Computed values

Crystal; Space group; System; Method; Remark; Local p-channel spin population (PAW-sphere projection) [electrons]
α-quartz SiO2; P3221; Al on Si's site next to interstitial Li, charge +1, spin 1/2, about C1 symmetry, nucleus: O with 1 Si at 1.69 Å and 1 Al at 1.82 Å, with the most spin; DFT-HSE06; HSE06, which gave the structure, may spread the hole too far; 0.620